Computed values

| formula | space group | theory | result | experimental value |
|---|---|---|---|---|
| NaTl$_{3}$Mn$_{2}$Cl$_{8}$ | P$\bar{3}$m1 | DFT-HSE06 | sizes of the largest moments within atomic spheres (Mn) 4.28 μB | - |
| ordered Ga$_{0.75}$Al$_{0.25}$N | P$\bar{4}$3m | DFT-r2SCAN | r2SCAN gap without the coupling 2.82 eV | Ga0.75Al0.25N (alloy): optical gap = 4.2 eV (film, nanostructure, 10 K, approximate absorption edge, waveguide layer in GaN quantum dot heterostructure, photoluminescence excitation) |
| ordered Rb$_{1.5}$K$_{0.5}$AgH$_{3}$ | P$\bar{3}$m1 | DFT-r2SCAN | formation energy -0.16 eV per atom | - |
| NdYCu$_{2}$O$_{4}$ | P$\bar{3}$m1 | DFT-r2SCAN | electrons per atom (filled shells, O 2p) 5.0; band centre from the valence band top (filled shells, O 2p) -3.43 eV | - |
| MgZrCu | P$\bar{6}$2m | DFT-r2SCAN | formation energy -0.05 eV per atom | - |
| Sc$_{6}$AgAl$_{5}$ | Cmmm | DFT-r2SCAN | reflectance (450 nm) 52 %; reflectance (550 nm) 56 %; reflectance (633 nm) 59 %; reflectance (650 nm) 59 % | - |
| Ni$_{4}$AlGe | Pmc2$_{1}$ | DFT-r2SCAN | mean Bader charge (Ni) -0.53 e; mean Bader charge (Al) 1.98 e; mean Bader charge (Ge) 0.12 e | - |
| gamma-GeTe | Pnma | DFT-HSE06 | calculated least direct gap 0.60 eV; calculated band gap with spin-orbit coupling 0.51 eV; calculated least direct gap with spin-orbit coupling 0.51 eV | GeTe (amorphous): optical gap = 0.7 eV (amorphous) |